{"formula": "MgSn2PbTe4", "sg": "P2/m", "xc": "PET-MAD-S 1.6 (machine-learned potential)", "formation enthalpy [eV atom⁻¹]": -0.5}
{"formula": "Al7P5As2", "sg": "I-4m2", "xc": "r2SCAN", "computed smallest valence-to-conduction band gap at the same k-point [eV]": 1.859}
{"formula": "ordered Cu2Si0.25Ge0.75S3", "sg": "P1", "xc": "HSE06", "computed electronic band gap [eV]": 1.7}
{"formula": "CoNiSi2", "sg": "Pmn21", "case": "+3.6% shear, axes [010] and [001]", "xc": "BEEF-vdW", "density of electronic states g(E) within roughly 0.4 eV on either side of the Fermi level [states/eV per atom]": 0.421}